ZrSe₂/Al₂Se₃ heterobilayer with polar α-In₂Se₃-type Al₂Se₃, 1×1 on 1×1 supercell, polar layer strained to match, polarization pointing away from ZrSe₂, which sits on the sixfold-coordinated side | HSE06-D3(BJ) on r2SCAN+rVV10 geometries (remark: not checked against measurements) | electrostatic potential difference (top vacuum minus bottom vacuum) -1.952 V
monolayer HfSe2 on a polar monolayer of CuBiP2Se6, √3×√3 on 1×1 cells, rotated by 30°, the polar layer strained to fit, the polar layer's dipole towards HfSe2, which lies on its side with the Cu | rev-vdW-DF2 (remark: not checked against measurements) | electrostatic potential difference (top vacuum minus bottom vacuum) 0.203 V
monolayer WSe2 on a polar monolayer of CuBiP2Se6, 2×2 on 1×1 cells, the polar layer strained to fit, the polar layer's dipole away from WSe2, which lies on its side without the Cu | optB86b-vdW (remark: not checked against measurements) | electrostatic potential difference (top vacuum minus bottom vacuum) -0.298 V
vertical stack of monolayer GaSe (top) and polar monolayer CuBiP₂Se₆ (bottom), GaSe on the polar layer's Cu-bearing face, √3×√3 on 1×1 cells twisted by 30°, polar layer strained to fit with its dipole pointing at the interface | optB86b-vdW (remark: not checked against measurements) | electrostatic potential difference (top vacuum minus bottom vacuum) 0.261 V